First-principles data

Q: What does r2SCAN+DMFT at 600 K with a fixed double counting give for Mn3N [P6322] (double counting: fixed, bands: r2scan, kelvin: 600)?
A: The resistivity change with the assumed scattering rate scaled by 0.1 is 1 %.

Task: estimate the r2SCAN+DMFT at 600 K with a fixed double counting result for Ti6MnFe14Si7 [R-3] (double counting: fixed, bands: r2scan, kelvin: 600).
Answer: resistivity change with the assumed scattering rate scaled by 0.1 26 % and electronic thermal conductivity κe in the paramagnetic state at 600 K from DMFT 0.9 W/m-K